1L antimonene/Zn (0001)
functional: r2SCAN+rVV10
ideal work of separation (unrelaxed): 0.466 J/m^2
height of the monolayer above the substrate surface: 3.04 Å
work function Φ of the contact: 4.44 eV
vacuum level shift on adding the 2D layer: -0.193 eV

hexagonal NbAu$_2$ (10$\bar{1}$0)/tetragonal MnPd (101) interface
functional: r2SCAN+rVV10
interfacial work of separation: 3.55 J/m^2
minimum distance across the interface d$_{min}$: 2.61 Å
work function difference (NbAu$_2$ minus MnPd): 0.539 eV

(Lu,Ba)O$_x$-inserted amorphous SiO$_2$/HfO$_2$ (inserted cations: 75% Lu, 25% Ba)
functional: DFT (r2SCAN)
remark: a learned potential made the glass
V$_t$ shift: -0.548 V
Δt (thickness added to the stack): 2.62 Å
energy relative to the crystalline oxide, normalised per cation: -0.322 eV

LaOI on SnS
functional: HSE06 with r2SCAN's spin-orbit shift
calculated band gap of SnS: 2.13 eV
calculated band gap of LaOI: 4.50 eV

1L WS$_2$/ZrN (100)
functional: r2SCAN+rVV10 with HSE06 band edges
remark: this method failed a lab check: a barrier's change between two contacts, against spectra
n-SBH: 0.214 eV
p-SBH: 1.85 eV

cubic BP (110)/cubic ZrO$_2$ (111)
functional: r2SCAN+rVV10 with HSE06 band edges
E$_v$(BP) - E$_v$(ZrO$_2$): 3.44 eV
E$_c$(BP) - E$_c$(ZrO$_2$): 0.390 eV

Hf$_3$GeO$_8$ (space group I$\bar{4}$2m), partner: Ag(001), face: (1 1 2)
functional: DFT (r2SCAN)
W$_{adh}$ with Ag(001) (DFT, r²SCAN): 0.81 J/m^2

tetragonal Bi$_2$O$_2$Se (101)/orthorhombic AgCu$_2$PS$_4$ (010)
functional: r2SCAN+rVV10 with HSE06 band edges
E$_v$(Bi$_2$O$_2$Se) - E$_v$(AgCu$_2$PS$_4$): 0.383 eV
E$_c$(Bi$_2$O$_2$Se) - E$_c$(AgCu$_2$PS$_4$): -1.16 eV

Al alloyed with Rh (T = 550 K)
functional: DFT (r2SCAN)
Gibbs free energy of grain boundary segregation: -0.474 eV
strongest segregation energy: -0.704 eV
solute-induced volume change ΔV per solute atom: -6.88 Å³

P6/mmm MgB2(10-10) on I4/mmm Na2HgO2(001), fit 4
functional: r2SCAN+rVV10
remark: this method failed a lab check: work of separation
interfacial work of separation: 1.99 J/m^2

Fm-3m LuS(100) on P4mm PbTiO3(210)
functional: r2SCAN+rVV10 with HSE06 band edges
remark: this method failed a lab check: a barrier's change between two metals on one substrate
n-SBH: 0.235 eV
p-SBH: 2.62 eV

orthorhombic K$_2$S$_3$ (100)/cation-ordered rock-salt Li$_3$NbO$_4$ (110) interface
functional: r2SCAN+rVV10
interfacial work of separation: 0.543 J/m^2
minimum distance across the interface d$_{min}$: 2.43 Å
interfacial dipole shift: 0.589 eV

hexagonal Zr (0001)/palmierite-type Ba$_3$V$_2$O$_8$ (0001) interface
functional: r2SCAN+rVV10
remark: this method failed a lab check: work of separation
interfacial work of separation: 1.23 J/m^2

cubic AgBr (100)/hexagonal WSe$_2$ (0001) interface
functional: r2SCAN+rVV10
interfacial work of separation: 0.386 J/m^2
minimum distance across the interface d$_{min}$: 3.34 Å
interfacial dipole shift: 0.129 eV

cubic VN (100)/cubic BaSnO$_3$ (100) contact
functional: r2SCAN+rVV10 with HSE06 band edges
remark: this method failed a lab check: a barrier's change between two metals on one substrate
n-SBH: -0.726 eV
p-SBH: 3.31 eV

cubic YZn (111)/orthorhombic ScAlO$_3$ (110) interface, coincidence cell 3
functional: r2SCAN+rVV10
remark: this method failed a lab check: work of separation
interfacial work of separation: 2.01 J/m^2